Simulation summary

LaAl2In3Te6 (Cm) | PBEsol | average distance from La to its 6 nearest neighbors 3.215 Å | average distance from Al to its 6 nearest neighbors 2.847 Å